compound	system	method	remark	ΔEB(Zn 1s, initial state) with respect to the pristine-film Zn average [eV]	initial-state contribution to the Zn 1s binding energy shift, referenced to the same atom with no defect present [eV]
a-In-Zn-O (cation ratio In:Zn = 1:2)	Zn atom (bonded to 4 O; 3.86 Å from the defect) at an O vacancy holding two H (charge +2; as one H on metal and a hydroxyl; the missing O was bonded to 2 In and 2 Zn; nearest metals Zn at 1.9 Å, In at 2.0 Å, In at 2.3 Å, Zn at 3.0 Å and Zn at 3.5 Å)	DFT (r2SCAN)	not checked against measurements; a learned potential made the glass; without the cell's charged background, about 0.2 eV higher per unit of positive charge; with the core hole its sign may differ	0.06	0.02
amorphous InGaZnO4 quenched at 3 K/ps	Zn atom (bonded to 4 O; to 5 O without the defect; 3.81 Å from the defect) at an O vacancy holding one H (charge -1; as H on metal; the missing O was bonded to 2 In, 1 Ga and 1 Zn; nearest metals In at 1.3 Å, In at 2.1 Å, Ga at 2.3 Å, Zn at 2.7 Å and Ga at 3.4 Å)	DFT (r2SCAN)	not checked against measurements; a learned potential made the glass; metals trap two of the electrons, and in HSE06 such forms are almost never as stable as charge +1; without the cell's charged background, about 0.2 eV higher per unit of positive charge; with the core hole its sign may differ	-0.23	-0.09
amorphous mixed oxide of indium, gallium and zinc in the atomic proportions 1:3:6	Zn atom (bonded to 4 O; 3.69 Å from the defect) at interstitial H (charge -1; as a hydroxyl; nearest metals Zn at 2.4 Å, Zn at 2.5 Å, Ga at 2.8 Å, Ga at 2.9 Å and Zn at 2.9 Å)	DFT (r2SCAN)	not checked against measurements; a learned potential made the glass; it may ionize in a larger cell; metals trap two of the electrons, and in HSE06 such forms are almost never as stable as charge +1; without the cell's charged background, about 0.2 eV higher per unit of positive charge; with the core hole its sign may differ	-0.15	-0.05
a-In-Zn-O (cation ratio In:Zn = 1:3)	Zn atom (bonded to 4 O; 3.74 Å from the defect) at interstitial H (charge +1; as a hydroxyl; nearest metals Zn at 2.3 Å, Zn at 2.4 Å, Zn at 2.5 Å, Zn at 2.6 Å and Zn at 2.7 Å)	DFT (r2SCAN)	not checked against measurements; a learned potential made the glass; without the cell's charged background, about 0.2 eV higher per unit of positive charge; with the core hole its sign may differ	-0.04	0.06